DFT results

When TiVSn2S8 (P-3m1) (-3.6% biaxial strain in the (0001) plane) is calculated with HSE06+D3(BJ), the net spin moment is 0.08 Bohr magnetons per atom.
We ran vdW-DF-cx on Ca2ScMoO6 (C2/m) (remark: doubtful) and found that its net spin moment is 0.00 Bohr magnetons per atom.
When Ir7Cr (Fm-3m) (-1.5% biaxial strain in the (111) plane) is calculated with hybrid DFT (HSE06), the net spin moment is 0.18 Bohr magnetons per atom.
We ran DFT (LDA) on CrSeBr (C2/m) (spins up-up-down) and found that its net spin moment is 0.33 Bohr magnetons per atom.
When NbVS4 (C2/m) is calculated with r2SCAN+D3(BJ), the net spin moment is 0.31 Bohr magnetons per atom.
When PuO2 (I41/amd) is calculated with DFT (r2SCAN), the net spin moment is 1.33 Bohr magnetons per atom.
We ran DFT-PBEsol on Ti2Ta (Fd-3m) and found that its net spin moment is 0.49 Bohr magnetons per atom.
When Co3FeTi4 (I4/mmm) (I4/mmm order with 42% unlike pairs) is calculated with DFT-PBEsol, the net spin moment is 0.26 Bohr magnetons per atom.
We ran WC on GaCoFeV (F-43m) and found that its net spin moment is 0.24 Bohr magnetons per atom.
When IrMnLiO6 (P-31c) is calculated with hybrid DFT (HSE06) (remark: doubtful), the net spin moment is 0.11 Bohr magnetons per atom.
We ran hybrid DFT (HSE06) on ZnMnS2 (P3m1) (spins alternating (0001) planes) and found that its net spin moment is 0.00 Bohr magnetons per atom.
When FeMnCsO6 (P312) is calculated with DFT-PBEsol, the net spin moment is 0.39 Bohr magnetons per atom.
When Mo3Se4 (R-3m) is calculated with optB86b-vdW (remark: not the ground state; doubtful: a missing or small moment may come from starting with too little spin, or none), the net spin moment is 0.11 Bohr magnetons per atom.
When NiInF3 (Pm-3m) is calculated with DFT-PBEsol, the net spin moment is 0.00 Bohr magnetons per atom.
When Mn2NiS4 (C2/m) is calculated with TASK (remark: not the ground state; doubtful), the net spin moment is 0.82 Bohr magnetons per atom.
When Ti2V2O7 (Fd-3m) (on the lattice of Al2Ti2O7) is calculated with N12, the net spin moment is 0.35 Bohr magnetons per atom.